According to rev-vdW-DF2, atomic H adsorbed on Al-terminated Al3Ti(110) precovered with 8.6 I per nm² (1.4 nm² cell) (remark: the surface itself rearranges; the layer rearranges into a lower form than its reference; an adsorbed state may be short-lived; the search may have missed a lower arrangement of the layer; may include a further rebuilding of the surface) has a net QTAIM charge on the adsorbate of -0.83 e, a work-function difference between the surface with and without the adsorbate of 0.01 eV and a largest harmonic frequency of the adsorbed species of 1335 1/cm. According to rev-vdW-DF2, Ni(Me-amd) adsorbed on Si-terminated NiSi2(111) precovered with 5.2 Cl per nm² (1.15 nm² cell, Me-amd: N,N'-dimethylacetamidinate) has a net QTAIM charge on the adsorbate of -0.69 e, a work-function difference between the surface with and without the adsorbate of -1.00 eV and a largest harmonic frequency of the adsorbed species of 3093 1/cm.